First-principles data

DFT-LDA run on Ta3WS7Se in Cm finished: density of states within about 0.4 eV of the Fermi energy = 0.512 states/eV per atom
HSEsol run on Ti4GaC2 in Cmcm, neutral Ga vacancy, 42-atom cell finished: density of states within about 0.4 eV of the Fermi energy = 0.412 states/eV per atom
MS-B86bl run on MgAlB4 in P6/mmm, #191 finished: density of states within about 0.4 eV of the Fermi energy = 0.105 states/eV per atom
r2SCAN+SOC run on La2Ir4GaSi3 in P-4m2, #115, neutral missing Si atom (5-fold site), 30-atom cell finished: density of states within about 0.4 eV of the Fermi energy = 0.457 states/eV per atom
GGA-PBEsol run on Ta2W3 in Fmmm, #69 finished: density of states within about 0.4 eV of the Fermi energy = 0.554 states/eV per atom
GGA-PBEsol run on Ta2MoMn in P4/mmm, #123, vanadium-for-Ta substitution, 1 in 16 finished: density of states within about 0.4 eV of the Fermi energy = 0.640 states/eV per atom
optPBE-vdW run on CdZn2STe2 in C222 finished: density of states within about 0.4 eV of the Fermi energy = 0.052 states/eV per atom
GGA-PBEsol run on Sc5Ge3 in P63/mcm, #193 finished: density of states within about 0.4 eV of the Fermi energy = 0.668 states/eV per atom
HSE run on HfRh2Ga in I4/mmm, #139, neutral missing Ga atom, 32-atom cell finished: density of states within about 0.4 eV of the Fermi energy = 0.278 states/eV per atom
r²SCAN run on Ru3Rh in P63/mmc finished: density of states within about 0.4 eV of the Fermi energy = 0.887 states/eV per atom
r²SCAN run on Ga6N5As in Cm, neutral N vacancy (site 3 of 5), 24-atom cell finished: density of states within about 0.4 eV of the Fermi energy = 0.142 states/eV per atom
r²SCAN run on IrCuAl2 in Cmme, #67, Pb-for-Ir substitution, 25% Pb finished: density of states within about 0.4 eV of the Fermi energy = 0.286 states/eV per atom
AM05 run on RuRhPt2Al4 in P4mm, #99, neutral missing Pt atom (next to 8 Al, 5 Pt and 1 Ru), 32-atom cell finished: density of states within about 0.4 eV of the Fermi energy = 0.317 states/eV per atom
r²SCAN run on Al5AsTe3Se in Imm2, #44 finished: density of states within about 0.4 eV of the Fermi energy = 0.328 states/eV per atom, maximum zone-centre vibrational frequency of the computational cell = 264.8 cm⁻¹
MGGAC run on YMnSi in Pnma, #62 finished: density of states within about 0.4 eV of the Fermi energy = 0.636 states/eV per atom, maximum spin magnetic moment on a single atom = 3.877 μ_B
GGA-PBEsol run on In4N2AsSb in Pmm2, neutral Sb-on-As antisite, 32-atom cell finished: density of states within about 0.4 eV of the Fermi energy = 0.312 states/eV per atom